Calculated properties

RhZrSbSe5 (space group Pm, No. 6) was studied in r²SCAN+rVV10, where its theoretical Eg equals 0.00 eV. Within HSE, MgBe2WN4 (space group I-42m) is found to have a theoretical Eg of 4.08 eV.